Simulation summary

Crystal & Case & Method & Remark & ε(+3/+2) − E$_{VBM}$, Al$_{0.25}$Ga$_{0.75}$N [eV] & Trap level (+3/+2) below E$_C$ of Al$_{0.25}$Ga$_{0.75}$N [eV] & (+3/+2) charge transition level above the VBM of amorphous SiO$_2$ [eV] & Energy from the +3/+2 transition level up to the amorphous SiO$_2$ CBM [eV] \\
\hline
N vacancy near the SiO$_2$/Al$_{0.25}$Ga$_{0.75}$N interface, polar faces of Al$_{0.25}$Ga$_{0.75}$N & 3.2 Å into the Al0.25Ga0.75N from interface 2, the N face, (000-1), of Al0.25Ga0.75N against SiO2, at a site bonded to 2 Al + 2 Ga & HSE06 hybrid DFT & one site in one model; includes a wider rearrangement of the stack; this method missed its lab check & 1.26 & 2.46 & 2.18 & 5.30 \\